First-principles data

## ZrTaNbWS₈ (No. 8)
r2SCAN+D3(BJ) results
avg. NN distance at the W site (6 neighbors): 2.437 Å

## CoPd₅C₂ (No. 5)
r2SCAN results
avg. NN distance at the Co site (2 neighbors): 1.803 Å

## Mn₄Fe₂GaGe (No. 47)
PBEsol results
net spin moment: 1.4 μ_B/atom

## TiPt₂Si₆ (No. 164)
HSE06 results
theoretical energy gap: 0.0 eV

## TlGeP (No. 156)
PBEsol results
bulk modulus B: 56 GPa

## SrPd₂GaAl (No. 119)
r2SCAN results
density of electronic states g(E) within roughly 0.2 eV on either side of the Fermi level: 0.470 states/eV per atom

## Zn₂HgS₂Te (No. 8)
PBEsol results
wavenumber of the lowest-lying optical phonon at the Brillouin zone centre (negative if imaginary): 36.09 cm^-1

## CaLa₂O₄ (No. 227)
CAM-B3LYP results
theoretical energy gap: 8.5 eV

## LiSc2BiO6 (R3), R3 order with 25% unlike pairs
MACE-MPA-0 (machine-learned potential) results
ΔE relative to the R3 ordered structure (100% unlike pairs): -6.329 meV/atom

## FePd₆Co (No. 123)
PBEsol results
net spin moment: 0.9 μ_B/atom

## Cd₆S₅Te (No. 146), -0.5% uniaxial deformation along [11̄00]
GW (G0W0@r2SCAN) results
theoretical Eg^dir: 1.877 eV

## B4P3As (P3m1)
PBEsol results
enthalpy of formation: -0.3 eV/atom

## Cu₃Mo₁₃ (No. 38)
HSE06 results
enthalpy of formation: 0.3 eV/atom

## VTi₅ZrN₇ (No. 160)
r2SCAN-L results
density of electronic states g(E) within roughly 0.4 eV on either side of the Fermi level: 0.473 states/eV per atom

## HfRh (P4/mmm), on the lattice of TiRh
PBEsol results
elastic stiffness coefficient c13: 336.9 GPa
elastic stiffness coefficient c33: 427.9 GPa
elastic stiffness coefficient c44: 96.24 GPa
polycrystalline Poisson's ratio ν (Hill average): 0.408
longitudinal sound speed in the polycrystalline material: 5.226 km/s
polycrystalline transverse sound velocity: 2.060 km/s

## germanium carbide (No. 194), -2.4% uniaxial deformation along [0001]
rev-vdW-DF2 results
V/N: 16 Å³/atom